Computed values

| Compound | Symmetry | Theory | Result |
|---|---|---|---|
| Li4FeW2SbO12 | P1, No. 1 | r2SCAN+U | hole mass 2° off [110] 1.9 m_e; hole mass 5° off [1−10] 8.1 m_e |
| Cs2MoC2O4S5 | Pna21 | r2SCAN meta-GGA | average electron effective mass 13.00 m_e |
| Fr3BAsP | Cc, No. 9 | r2SCAN+rVV10 | volume 39.1 A^3/atom |
| intermetallic NiPd6Au5 | Immm, No. 71 | r2SCAN meta-GGA | magnitude of the spin contribution to the nickel magnetic moment in the presence of SOC 1.25 Bohr magnetons; total spin magnetic moment with spin-orbit coupling 1.82 μB per formula unit |
| AgMn2InSe4 (silver manganese indium selenide) | I-42m, No. 121 | r2SCAN meta-GGA | average spin moment m_s per Mn site including the moments it induces 4.88 Bohr magnetons |
| LiGeVO5 | P21/m, No. 11 | r2SCAN meta-GGA | first-neighbor distance r(V–O) 1.60 Å; first-neighbor distance r(Ge–O) 1.74 Å; first-neighbor distance r(Li–O) 2.00 Å |
| C15H13ClN4O4 | P-1, No. 2 | r2SCAN+rVV10 | average electron effective mass 6.80 m_e |
| Cs3La3CeS8 (cesium lanthanum cerium sulfide) | R-3m, No. 166 | r2SCAN + spin-orbit coupling | VB spin splitting 0.00 meV; VB spin-splitting coefficient α 0.00 eV Å; SOC-induced conduction-band spin splitting 0.00 meV; spin-splitting coefficient α for conduction electrons 0.00 eV Å |